| crystal | space group | system | theory | remark | result |
|---|---|---|---|---|---|
| anatase titanium dioxide | - | Hᵢ | r2SCAN with HSE06 band edges | - | max. stable charge state q 1 e; lowest stable charge state q 0.00 e |
| α-tin monoxide | - | Cuᵢ | HSE06 | a lower state may be missing; this method missed its lab check | max. stable charge state q 1 e; lowest stable charge state q 0.00 e |
| ScAl7N8 | Cm | Mo on Sc's site, an ordered alloy | DD-RSH-CAM | - | max. stable charge state q 3 e |
| bixbyite indium oxide | Ia3̄, #206 | vanadium incorporated on the indium sublattice, on the 24d site with 6 O neighbours at a mean 2.19 Å | r2SCAN with HSE06 band edges | a further charge may be stable; this method missed its lab check | max. stable charge state q 2 e; lowest stable charge state q 0.00 e |
| α-silicon nitride | - | Pt_Si, on the 6c site with 4 N neighbours at a mean 1.74 Å | HSE06 | a charge may not be stable | max. stable charge state q 2 e |
| ordered Ge₀.₂₅Si₀.₇₅ | P4̄m2, #115 | Pt_Si, an ordered alloy, on the 1c site with 4 Si neighbours at a mean 2.36 Å | DD-RSH-CAM | this method missed its lab check | max. stable charge state q 1 e; lowest stable charge state q -1 e |
| ferroelectric orthorhombic zirconia | - | Nᵢ | DD-RSH-CAM | a lower state may be missing; a further charge may be stable; this method missed its lab check | max. stable charge state q 3 e; lowest stable charge state q -3 e |
| 1T-HfS2 | P-3m1 | interstitial Li | HSE06 | a lower state may be missing; this method missed its lab check | max. stable charge state q 1 e; lowest stable charge state q 0.00 e |
| Pb2ZrTiO6 | R3m | W on Pb's site, on the 3a site with 9 O neighbours at a mean 2.77 Å | DD-RSH-CAM | a further charge may be stable | max. stable charge state q 4 e; lowest stable charge state q -4 e |
| rhombohedral yttrium oxyfluoride | - | N_F | r2SCAN with HSE06 band edges | a further charge may be stable; the carriers may be the host's own; a charge may not be stable | max. stable charge state q 4 e |
| 2H-WSe2 | P63/mmc | Ru on W's site | HSE06 | - | max. stable charge state q 1 e |
| wurtzite beryllium oxide | P6₃mc, #186 | Ruᵢ | HSE06 | a lower state may be missing; a charge may not be stable; a further charge may be stable; the carriers may be the host's own; this method missed its lab check | max. stable charge state q 4 e |